bare Mo(110) slab, surface Mo atom (bonded to H and 10 Mo, and to Al of the adsorbate; 0.1 Å above the adsorbate-free surface's top heavy atom) beside reacted AlHMe2 (split into CH3Al (on Mo), H (on Mo) and CH3 (on Mo)), surface concentration Γ = 0.89 nm⁻²; r²SCAN+rVV10 (remark: other products may be lower); bond length Mo-H 1.94 Å; shortest bond length Mo-Mo 2.68 Å; longest bond length Mo-Mo 3.17 Å; bond length Mo-Al (to the adsorbate) 2.94 Å